Calculated properties

When the cyclo[BBB](ad) → BBB(ad) isomerization at the Rh(211) surface is calculated with harmonic transition-state theory on r²SCAN+rVV10//rev-vdW-DF2 (remark: the same calculation in rev-vdW-DF2 missed its lab check on barriers; the saddle has no imaginary mode on a rigid slab; the barrier may be too low, as DFT didn't follow the whole path; the slab's lower magnetic state isn't used), the log10 k<sub>fwd</sub> (s⁻¹) at 200 °C is 12.2, the log10 k<sub>fwd</sub> (s⁻¹) at 300 °C is 12.3 and the log10 k<sub>fwd</sub> (s⁻¹) at 400 °C is 12.4. When an antiparallel bilayer of ZrS2 on H-MoTe2 midway between AbA BaC and AbA CbA stacking (bottom-up stacking notation, uppercase anions, strained into a commensurate 1×1 cell) is calculated with DFT-LDA (remark: not checked against measurements; rough, as the gap is nearly or fully closed), the energy difference ΔE with respect to the AbA BaC stacking order is 3.28 meV per unit cell, the interlayer distance between facing atomic planes is 3.112 Å and the electrostatic potential offset between vacuum plateaus (top minus bottom) is -503.0 mV.